- PtSiS3 [C2/m], (40-1) face: r2SCAN+rVV10 surface formation energy 0.2 J m⁻²